| Crystal | Symmetry | Theory | E_inv (G0W0, negative for inverted bands) [eV] | Energy margin of the topological classification (G0W0) [eV] |
|---|---|---|---|---|
| LiCa2AlC2 | Ibam | G₀W₀@HSE06 with spin-orbit coupling | 1.81 | 1.81 |
| Y2Te3 | P-4m2 | G₀W₀@HSE06 with spin-orbit coupling | 0.90 | 0.90 |
| SbSe | P-3m1 | G₀W₀@HSE06 with spin-orbit coupling | -0.14 | 0.14 |
| Pb3MgS4 | Pm-3m | G₀W₀@HSE06 with spin-orbit coupling | 0.33 | 0.33 |
| LiAlTiSe4 | P2/m | G₀W₀@HSE06 with spin-orbit coupling | 0.98 | 0.98 |
| LiBa2AlSi2 | Ibam | G₀W₀@HSE06 with spin-orbit coupling | -0.24 | 0.24 |